Calculated properties

trigonal C4 Mo2 Si1 Ti1 (#156)
functional: optB86b-vdW
density of states within about 0.4 eV of the Fermi level: 0.500 states/eV per atom

orthorhombic Al1 As2 In2 Sb1 (#44), (100) surface plane, t_film = 8.5 Å
functional: DFT-r2SCAN
surface energy: 0.55 J/m²

trigonal ordered Ga0.5Al0.5N (#156), (11-20) surface plane, t_film = 7.9 Å
functional: DFT-PBEsol
electron affinity: 3.60 eV

delta-Al3Ni2, zinc-on-aluminum substitution (11-fold site), site fraction 1/18
functional: DFT-PBE
density of states within about 0.4 eV of the Fermi level: 0.316 states/eV per atom

orthorhombic Al1 Nb1 O4 (#60), (010) surface plane, t_film = 5.6 Å
functional: DFT-PBEsol
ionization potential: 7.45 eV

BiTeI (P3m1), sheet, 3 layers
functional: PBEsol+D3(BJ)
mean electron mass: 0.34 electron masses

rhombohedral Ga5 N6 Sc1 (#146), neutral oxygen at an interstitial site, pure-element reservoirs, 24-atom supercell
functional: DFT-PBE
remark: doubtful: it includes the strain energy of another functional's geometry
defect formation energy: 1.14 eV

SrAgAu4 (Cmmm)
functional: DFT-PBE
volume: 21.9 Å³ per atom

PdSn (Pnma)
functional: DFT-PBEsol
density of states within about 0.2 eV of the Fermi level: 0.233 states/eV per atom

orthorhombic Co1 Fe1 Ni1 (#44), (010) surface plane, t_film = 3.5 Å
functional: DFT-PBE
remark: doubtful: it includes the strain energy of another functional's geometry
surface energy: 2.80 J/m²

orthorhombic Cu5 Mg3 (#21)
functional: PET-OMAD-S (machine-learned potential)
volume: 13.8 Å³ per atom

orthorhombic Hf1 O4 Si1 (#65), (010) surface plane, t_film = 6.5 Å
functional: HSE06@PBE
computed smallest direct gap: 3.988 eV